| crystal | symmetry | case | functional | result |
|---|---|---|---|---|
| zinc-blende ZnSe | F-43m | In on Zn's site next to a vacancy of Zn, charge -1 | r2SCAN meta-GGA | Bader charge of one Se atom 4.4 Å from the defect center -0.80 e; average net Bader charge of 4 zinc atoms at a distance of 5.2 Å from the defect centre 0.79 e; Bader charge of one Zn atom 5.9 Å from the defect center 0.79 e |
| 2H-MoS2 | P63/mmc | O on S's site next to Se on S's site, 2H polytype, at the measured lattice, charge 0, atom: Se with 3 Mo at 2.51 to 2.54 Å, 5 S at 3.12 to 3.23 Å and 1 O at 3.19 Å, part of the defect | r2SCAN meta-GGA | Se Bader charge q (ground state) -0.42 e |